First-principles data

With DFT (r2SCAN), we obtain for Fe₆CoRh in P4/mmm, No. 123 an average interband contribution to Im(ε) in the 800–2500 nm range of 37.